Simulation summary

Task: estimate the optB88-vdW on rev-vdW-DF2 geometries result for an ordered monolayer of the alcohol C8H18O (R-OH → RO* + ½ H2, R = octyl) on clean tungsten (110) surface (remark: not checked against measurements; a small difference, which magnifies errors).
Answer: differential reaction energy per molecule from 3.54 to 4.04 molecules/nm² (negative = favorable) -2.2 eV and differential reaction energy per molecule from 4.04 to 4.72 molecules/nm² (negative = favorable) -2.3 eV